First-principles data

Calculations on the second transition state in the aqueous cleavage of the Si-N bond of SiF-NH at a corner of the cage Si4(NH)6, whose other corners bear H (a cluster model of silicon nitride) by OH⁻ (3 further explicit waters, etchant at 1 mol/L, associative path; at this point: H transfer) with ωB97M-V/SMD//B3LYP-D4 yield a Wiberg bond index (WBI) for the Si-N bond to the departing group of 0.50, a charge of the central Si in Knizia's intrinsic atomic orbital scheme of 1.78 e and a q$_{IAO}$(leaving N) of -1.07 e. Calculations on the intermediate in the aqueous cleavage of the Si-N bond of Si(OSiH3)2(OH)-NHSiH3 (a cluster model of silicon oxynitride) by H3PO4 (3 further explicit waters, etchant at 1 mol/L, associative path; at this point: adduct) with ωB97M-V/SMD//B3LYP-D4 yield a Wiberg bond index (WBI) for the Si-N bond to the departing group of 0.41, a charge of the central Si in Knizia's intrinsic atomic orbital scheme of 1.85 e and a q$_{IAO}$(leaving N) of -0.93 e. With ωB97M-V/SMD//B3LYP-D4, we obtain for the first intermediate in the aqueous cleavage of the Si-N bond of SiH(NH2)2-NHSiH3 (a cluster model of hydrogen-rich nitride or polysilazane) by HF with H3O⁺ (3 further explicit waters, etchant at 1 mol/L, its parts already together, associative path; at this point: adduct) a Wiberg bond index (WBI) for the Si-N bond to the departing group of 0.83, a charge of the central Si in Knizia's intrinsic atomic orbital scheme of 1.57 e, a q$_{IAO}$(leaving N) of -1.17 e and a Si-F WBO (newly formed bond) of 0.48. With ωB97M-V/SMD//B3LYP-D4, we obtain for the second intermediate in the aqueous cleavage of the Si-N bond of Si(NH2)3-N(CH3)2 (a cluster model of SiCN) by water (helped by H3PO4) (3 further explicit waters, etchant at 1 mol/L, associative path; at this point: adduct) a Wiberg bond index (WBI) for the Si-N bond to the departing group of 0.46, a charge of the central Si in Knizia's intrinsic atomic orbital scheme of 1.74 e, a q$_{IAO}$(leaving N) of -0.47 e and a Si-O WBO (newly formed bond) of 0.71. Calculations on the fifth transition state in the aqueous cleavage of the Si-N bond of Si(NH2)3-N(SiH3)2 (a cluster model of silicon nitride) by water (helped by H3PO4) (3 further explicit waters, etchant at 1 mol/L, associative path; at this point: H transfer) with ωB97M-V/SMD//B3LYP-D4 yield a Wiberg bond index (WBI) for the Si-N bond to the departing group of 0.53, a charge of the central Si in Knizia's intrinsic atomic orbital scheme of 1.71 e and a q$_{IAO}$(leaving N) of -1.21 e. With ωB97M-V/SMD//B3LYP-D4, we obtain for Si(NH$_2$)F$_2$-NHSiH$_3$ in an aqueous medium (before any attack on the bond shown by the dash) a Wiberg bond index (WBI) for the Si-N bond to the departing group of 0.83, a charge of the central Si in Knizia's intrinsic atomic orbital scheme of 1.97 e, a q$_{IAO}$(leaving N) of -1.21 e, a HOMO energy level (E$_{HOMO}$) of -10.246 eV and an E$_{LUMO}$ (possibly a diffuse state) of 0.798 eV. With ωB97M-V/SMD//B3LYP-D4, we obtain for the intermediate in the aqueous cleavage of the Si-N bond of Si(OH)-NH at a corner of the cage Si4(NH)6, whose other corners bear H (a cluster model of silicon nitride) by H3PO4 (3 further explicit waters, etchant at 1 mol/L, associative path; at this point: adduct) a Wiberg bond index (WBI) for the Si-N bond to the departing group of 0.33, a charge of the central Si in Knizia's intrinsic atomic orbital scheme of 1.76 e and a q$_{IAO}$(leaving N) of -0.96 e. With ωB97M-V/SMD//B3LYP-D4, we obtain for the intermediate in the aqueous cleavage of the Si-N bond of Si(NH2)3-NH2 (a cluster model of silicon nitride) by water (helped by F⁻) (3 further explicit waters, etchant at 1 mol/L, associative path; at this point: adduct) a Wiberg bond index (WBI) for the Si-N bond to the departing group of 0.37, a charge of the central Si in Knizia's intrinsic atomic orbital scheme of 1.72 e, a q$_{IAO}$(leaving N) of -0.78 e and a Si-O WBO (newly formed bond) of 0.59. With ωB97M-V/SMD//B3LYP-D4, we obtain for the second transition state in the aqueous cleavage of the Si-N bond of Si(NH2)(OH)2-NH2 (a cluster model of silicon nitride) by HF with H3O⁺ (3 further explicit waters, etchant at 1 mol/L, its parts already together, associative path; at this point: 2 H transfers) a Wiberg bond index (WBI) for the Si-N bond to the departing group of 0.54, a charge of the central Si in Knizia's intrinsic atomic orbital scheme of 1.86 e and a q$_{IAO}$(leaving N) of -0.80 e. With ωB97M-V/SMD//B3LYP-D4, we obtain for the fifth intermediate in the aqueous cleavage of the Si-N bond of Si(NHSiH3)(NH2)2-NHSiH3 (a cluster model of silicon nitride) by HF2⁻ (3 further explicit waters, etchant at 1 mol/L, associative path; at this point: adduct) a Wiberg bond index (WBI) for the Si-N bond to the departing group of 0.38, a charge of the central Si in Knizia's intrinsic atomic orbital scheme of 1.75 e, a q$_{IAO}$(leaving N) of -0.95 e and a Si-F WBO (newly formed bond) of 0.47. With ωB97M-V/SMD//B3LYP-D4, we obtain for the transition state in the aqueous cleavage of the Si-N bond of Si(CH3)3-NHSiH3 (a cluster model of SiCN) by H3PO4 (3 further explicit waters, etchant at 1 mol/L, direct path with no adduct; at this point: Si-O forms and Si-N breaks) a Wiberg bond index (WBI) for the Si-N bond to the departing group of 0.47, a charge of the central Si in Knizia's intrinsic atomic orbital scheme of 1.47 e, a q$_{IAO}$(leaving N) of -0.92 e and a Wiberg bond order (WBO) of the forming silicon–oxygen bond of 0.18. With ωB97M-V/SMD//B3LYP-D4, we obtain for the fourth transition state in the aqueous cleavage of the Si-N bond of Si(NH2)3-NHSi(NH2)3 (a cluster model of silicon nitride) by acid hydrolysis with H3O⁺ (3 further explicit waters, etchant at 1 mol/L, associative path; at this point: 2 H transfers) a Wiberg bond index (WBI) for the Si-N bond to the departing group of 0.57, a charge of the central Si in Knizia's intrinsic atomic orbital scheme of 1.75 e and a q$_{IAO}$(leaving N) of -1.00 e.